Compound	Symmetry	System	Method	Conduction band minimum below the vacuum level [eV]
BaLaMgRuO6	I-4	(100) face, terminated by 2 O, with BaLaMgRuO2 beneath, from the bulk band edges	hybrid DFT (HSE06)	4.2
BiCoO(AsO4)	P-1	(100) face, BiO-terminated, with O beneath, from the bulk band edges	r2SCAN+U	2.3